DFT results

La$_{2}$MgBi$_{5}$ [Cmmm] by r²SCAN+rVV10 -> absorptive part of the interband relative permittivity at 3 eV 14, absorptive part of the interband relative permittivity at 5 eV 6.3
MgZr$_{3}$Rh$_{4}$ [R$\bar{3}$m] by DFT-r2SCAN -> absorptive part of the interband relative permittivity at 3 eV 14, absorptive part of the interband relative permittivity at 5 eV 12
Mg6IrPt5 [Cmmm] by DFT-r2SCAN -> absorptive part of the interband relative permittivity at 3 eV 9.2, absorptive part of the interband relative permittivity at 5 eV 5.1
LaZn$_{2}$Sb$_{2}$ [P$\bar{3}$m1] by r²SCAN+rVV10 -> absorptive part of the interband relative permittivity at 0.5 eV 19, absorptive part of the interband relative permittivity at 0.75 eV 24, absorptive part of the interband relative permittivity at 1 eV 9.5, absorptive part of the interband relative permittivity at 1.25 eV 11, absorptive part of the interband relative permittivity at 1.5 eV 11, absorptive part of the interband relative permittivity at 2 eV 15